m-hafnia, titanium dopant on a hafnium site adjacent to interstitial oxygen, 0 charge state, on the oxygen site with 3 hafnium neighbors between 2.04 and 2.14 Å
functional: DFT-r2SCAN
remark: such values missed their lab check
initial-state shift in O 1s core-electron binding energy (ΔCEBE) from its perfect-crystal value, for a single atom 1.2 Å from the defect center: 2.72 eV
initial-state shift in O 1s core-electron binding energy (ΔCEBE) from its perfect-crystal value, for a single atom 1.4 Å from the defect center: 1.91 eV
initial-state shift in O 1s core-electron binding energy (ΔCEBE) from its perfect-crystal value, for a single atom 1.9 Å from the defect center: 0.08 eV
initial-state shift in O 1s core-electron binding energy (ΔCEBE) from its perfect-crystal value, for a single atom 2.1 Å from the defect center: 0.21 eV
initial-state shift in O 1s core-electron binding energy (ΔCEBE) from its perfect-crystal value, for a single atom 2.2 Å from the defect center: -0.25 eV
initial-state shift in O 1s core-electron binding energy (ΔCEBE) from its perfect-crystal value, for a single atom 2.6 Å from the defect center: 0.47 eV

α-quartz SiO2 (P3221), P on Si's site next to S on O's site, charge +1
functional: DFT-r2SCAN
remark: such values missed their lab check
initial-state O 1s ΔBE referenced to the defect-free host (1 atom, distance to defect center 2.1 Å, algebraic minimum over 2 nonequivalent sites at that distance): 2.29 eV
initial-state O 1s core-level shift (CLS, binding-energy scale) from pristine bulk for one atom in the shell 2.1 Å from the defect center, higher in value of the shell's 2 site classes: 2.37 eV
initial-state shift in O 1s core-electron binding energy (ΔCEBE) from its perfect-crystal value, for a single atom 2.2 Å from the defect center: 2.49 eV
initial-state shift in Si 2p core-electron binding energy (ΔCEBE) from its perfect-crystal value, for a single atom 2.7 Å from the defect center: 1.13 eV
initial-state shift in Si 2p core-electron binding energy (ΔCEBE) from its perfect-crystal value, for a single atom 3.1 Å from the defect center: 1.32 eV
initial-state shift in O 1s core-electron binding energy (ΔCEBE) from its perfect-crystal value, for a single atom 3.1 Å from the defect center: 0.98 eV